When CaNSnSr [Cmcm, No. 63] is calculated with r2SCAN, the formation energy from the elements is -0.82 eV atom⁻¹.
When Nb5Rh4Zn [P4/mmm, No. 123] is calculated with r2SCAN, the formation energy from the elements is -0.37 eV atom⁻¹.
We ran r2SCAN on Cs2RbPa2O7 [I4/mmm] and found that its formation energy from the elements is -2.94 eV atom⁻¹.
When As3C3Hf2Nb4 [C2/c, No. 15] is calculated with r2SCAN, the formation energy from the elements is -0.89 eV atom⁻¹.
When Ag2Al7Y3 [R-3m, No. 166] is calculated with r2SCAN, the formation energy from the elements is -0.50 eV atom⁻¹.
When C11H11NO5 [P-1, No. 2] is calculated with r2SCAN+rVV10, the formation energy from the elements is -0.25 eV atom⁻¹.
When GaS8Zr5 [C2/m, No. 12] is calculated with r2SCAN, the formation energy from the elements is -1.61 eV atom⁻¹.
When Th2Ni17-type Fe17Yb2 is calculated with r2SCAN, the formation energy from the elements is 0.06 eV atom⁻¹.
When GePdTi [Pnma, No. 62] is calculated with r2SCAN, the formation energy from the elements is -0.73 eV atom⁻¹.
We ran r2SCAN on AgAu2Y4 [R-3m, No. 166] and found that its formation energy from the elements is -0.58 eV atom⁻¹.
When As2Be2Ra [I4/mmm, No. 139] is calculated with r2SCAN, the formation energy from the elements is -0.71 eV atom⁻¹.
When AcBa2O6Sb [C2/m, No. 12] is calculated with r2SCAN, the formation energy from the elements is -2.81 eV atom⁻¹.
When CsNpS3Zn [Cmcm, No. 63] is calculated with r2SCAN+rVV10, the formation energy from the elements is -1.61 eV atom⁻¹.
We ran r2SCAN on NbSbSc [I4/mmm, No. 139] and found that its formation energy from the elements is -0.71 eV atom⁻¹.
We ran r2SCAN on H2O8Se2Zn [P2_1/c, No. 14] and found that its formation energy from the elements is -0.89 eV atom⁻¹.
We ran r2SCAN on Nb2NiV3 [P6_3/mmc, No. 194] and found that its formation energy from the elements is -0.12 eV atom⁻¹.